Computed values

## GaN(0001) with 0.75 ML Cl (relative to top-layer Ga), reaction Ga* + Cl* + Hacnac(g) → Ga(acnac)* + HCl(g) (acnac = 4-iminopent-2-en-2-olate) at a top Ga atom (originally bonded to 3 N and 2 Cl), periodic surface cell, 1.05 nm² in area
r2SCAN+rVV10 results
remark: not checked against measurements; the polar slab has an unscreened field
reaction energy of ligand uptake: -0.12 eV

## amorphous oxide with a metal composition of In:Ga:Zn = 10:1:1, O atom (bonded to 3 In at 2.10 to 2.14 Å), defect-free quenched configuration #7
LAK on r2SCAN geometries results
remark: such values missed their lab check; a learned potential made the glass
C_Q (e²qQ/h) of ¹⁷O: 2.56 MHz

## Ta₂N (tantalum heminitride) (No. 162), one C atom captured by the N monovacancy, lowest-energy N site, C coordinated to 6 Ta
r2SCAN results
remark: not checked against measurements; the lowest interstitial has a host atom off its site, which may take a high barrier to reach; in the undisturbed crystal it would dissolve less, bind to vacancies more strongly and perhaps move faster
vacancy trapping energy of interstitial carbon neglecting zero-point energy (positive when trapping is favorable): 2.24 eV
binding energy E_b between the vacancy and the C interstitial (zero-point vibrations included, positive if binding is favourable): 2.24 eV

## 4H-carborundum, complex formed by a vanadium-for-Si substitution and an As-for-Si substitution, 4H polytype, charge +1, spin 1/2, on the hexagonal site of Si and the quasi-cubic site of Si, about Cs symmetry, nucleus: Si with 4 C at 1.86 to 1.89 Å, 3.11 Å from the atom with the most spin, mean of 2 alike
DD-PBE0 on HSE06 geometries results
remark: the isotropic part lacks core polarization
²⁹Si isotropic hyperfine coupling constant: -27.2 MHz
anisotropic ²⁹Si hyperfine constant b (A∥ = a + 2b): -1.79 MHz

## Co (cobalt metal) (No. 225), C-O interstitial pair, 108-site supercell, C–O distance 4.31 Å, no shared host neighbors, C coordinated by 6 Co and O by 6 Co
r2SCAN results
atomic magnetic moment of carbon: 0.15 μ_B
atomic magnetic moment of oxygen: 0.18 μ_B

## Si–Si bond cleavage in the silicon cluster model SiH₂(OH)-SiH₃ by OH⁻ in the presence of N(CH₃)₄⁺ in aqueous solution, explicit solvation by 3 extra waters, 1 molar etchant in preassociated form, associative channel
ωB97M-V/SMD//B3LYP-D4 results
remark: this method missed its lab check; the change with temperature is unreliable
effective activation Gibbs energy at 80 °C (maximum rise above the lowest preceding minimum, reactants included): 54.7 kJ/mol
log10 of the Eyring rate constant per bond (s⁻¹) at 80 °C and 1 M preassociated etchant: 4.8

## substitutional fluorine impurity (F_O) in amorphous In-Ga-Zn-O of composition In:Ga:Zn = 1:3:2, site mean
DD-PBE0 results
remark: a learned potential made the glass; not checked against measurements
Fermi level, counted upwards from the conduction band minimum, at which the ion takes two electrons and parts into a neutral O vacancy and a distant ion (charge +1): -0.24 eV

## OH-terminated Si(111) (one OH per surface Si atom), band of the Si-O stretch of OH bonded to Si (mixed with the bend of OH bonded to Si; motion of the slab's own bonds; 5 modes per cell) at the reacting site after the step O-H* + HfCl4 → O-HfCl3* + HCl, computational cell 1.2 nm² in area
PBEsol results
remark: an idealized termination; the product may have lower forms
intensity-weighted band center in the harmonic approximation: 800 cm^-1